Simulation summary

Ti(OiPr)4 adsorbed on Mo(110), with half a layer of O in threefold hollows (2×1), molecular adsorbate, areal density 0.55 nm⁻² | rev-vdW-DF2 (remark: not checked against measurements; at best metastable, as a reacted form is lower in r2SCAN+rVV10) | adsorption energy E_ads (negative = exothermic) -2.14 eV
Mo(C6H6)2 adsorbed on Si-terminated Mo3Si(110) | rev-vdW-DF2 (remark: this method missed its lab check) | E_ads (negative if bound) -0.98 eV | energy of formation from Mo(s), CH4(g) and H2(g) 13.24 eV
Ru(EtCp)2 adsorbed on diamond(100)-(2×1), with one H on each dimer atom, coverage 0.99 per nm², intact | rev-vdW-DF2//r2SCAN+rVV10 (remark: not checked against measurements) | adsorption energy E_ads (negative = exothermic) -0.67 eV
HfCl4 on aminated m-HfO2(001) with 3.8 nm⁻² of bridging NH2 and 3.8 nm⁻² of bridging OH, molecular adsorbate, areal density 0.95 nm⁻² | r2SCAN+rVV10 (remark: not checked against measurements; the surface is metastable, as it has a lower form) | adsorption energy E_ads (negative = exothermic) -2.40 eV